formula & symmetry & functional & result \\
\hline
AlFeNiRu & F4̄3m, no. 216 & DFT (r2SCAN) & Fe local moment 3.22 Bohr magnetons; Ni local moment 0.71 Bohr magnetons; Ru local moment 0.78 Bohr magnetons \\
AlAuGa & P4/nmm, no. 129 & DFT (r2SCAN) & ε2^inter(0.5 eV) 47; ε2^inter(0.75 eV) 25; ε2^inter(1 eV) 18; ε2^inter(1.25 eV) 14; ε2^inter(1.5 eV) 9.9; ε2^inter(2 eV) 9.5 \\